Calculations on the neutral point defect Te_Sn (next to 6 Te) in HfS2SnTe2 [P3m1, no. 156] (36-atom supercell) with rVV10 yield a density of states within about 0.4 eV of the Fermi level of 0.319 states/eV per atom.